Calculated properties

HSE06 run on GaAlSb2 [#115], Mn dopant on a Ga site (Mn_{Ga}), chemically ordered alloy finished: Mn–Sb nearest-neighbour bond length for charge 0 = 2.69 Å, displacement of Mn from the lattice site in charge state 0 = 0.01 Å, Mn–Sb nearest-neighbour bond length for charge -1 = 2.70 Å, displacement of Mn from the lattice site in charge state -1 = 0.01 Å